Calculations on YGa<sub>2</sub> in I4<sub>1</sub>/amd, no. 141 with DFT (r2SCAN) yield an ε″ (interband, 0.5 eV) of 25, an ε″ (interband, 0.75 eV) of 16, an ε″ (interband, 1 eV) of 14, an ε″ (interband, 1.25 eV) of 13, an ε″ (interband, 1.5 eV) of 11 and an ε″ (interband, 2 eV) of 13.